{"formula": "HfZrGe4Si2O16", "sg": "C2/m", "xc": "PBE", "remark": "doubtful: it includes the strain energy of another functional's geometry", "ΔE_mix vs. P2/m HfGe2SiO8 and P2/m ZrGe2SiO8 [meV per atom]": 0.143}